With r²SCAN, we obtain for K2MgWO2(PO4)2 [P41212] a K-site Vzz of -3.33 ×10²¹ V/m², a η of the EFG at K of 0.55, an absolute value of eQV_zz/h at the potassium nucleus of 4.85 MHz, a highest-frequency K NQR line of 2.55 MHz, a Mg-site Vzz of -0.72 ×10²¹ V/m² and a η of the EFG at Mg of 0.73.
Calculations on La3RhPd2InSn2 [Amm2] with r²SCAN yield a Rh-site Vzz of 2.02 ×10²¹ V/m², a η of the EFG at Rh of 0.31, a Pd-site Vzz of 17.7 ×10²¹ V/m², a η of the EFG at Pd of 0.06, an absolute value of eQV_zz/h at the palladium nucleus of 282 MHz and a highest-frequency Pd NQR line of 84.5 MHz.
Calculations on CaYAuGa [P4mm] with r²SCAN yield a Ca-site Vzz of -0.71 ×10²¹ V/m², a η of the EFG at Ca of 0.00, an absolute value of eQV_zz/h at the calcium nucleus of 0.698 MHz, a highest-frequency Ca NQR line of 0.150 MHz, an Y-site Vzz of 2.08 ×10²¹ V/m² and a η of the EFG at Y of 0.00.
Calculations on C3H7MnNO7 [P212121] with r2SCAN+U+rVV10 yield a N-site Vzz of 8.89 ×10²¹ V/m², a η of the EFG at N of 0.14, an absolute value of eQV_zz/h at the nitrogen nucleus of 4.39 MHz, a highest-frequency N NQR line of 3.45 MHz, a Mn-site Vzz of -1.23 ×10²¹ V/m² and a η of the EFG at Mn of 0.49.
With r²SCAN, we obtain for YAg3Ga [Pmmn] an Y-site Vzz of -6.15 ×10²¹ V/m², a η of the EFG at Y of 0.11, a Ga-site Vzz of -4.16 ×10²¹ V/m², a η of the EFG at Ga of 0.38, an absolute value of eQV_zz/h at the gallium nucleus of 17.2 MHz and a highest-frequency Ga NQR line of 8.81 MHz.
With r²SCAN, we obtain for Tl2Cd3F8 [C2/m] a Tl-site Vzz of -3.19 ×10²¹ V/m² and a η of the EFG at Tl of 0.65.
Calculations on Ag2Cr3TaS8 [Pmna] with r²SCAN yield an Ag-site Vzz of -3.84 ×10²¹ V/m², a η of the EFG at Ag of 0.24, a Ta-site Vzz of -8.58 ×10²¹ V/m², a η of the EFG at Ta of 0.32, an absolute value of eQV_zz/h at the tantalum nucleus of 657 MHz and a highest-frequency Ta NQR line of 139 MHz.
With r2SCAN+rVV10, we obtain for C18H14Cl2N2Pd [C2/c] a N-site Vzz of -3.79 ×10²¹ V/m², a η of the EFG at N of 0.23, an absolute value of eQV_zz/h at the nitrogen nucleus of 1.87 MHz, a highest-frequency N NQR line of 1.51 MHz, a Cl-site Vzz of 18.5 ×10²¹ V/m² and a η of the EFG at Cl of 0.15.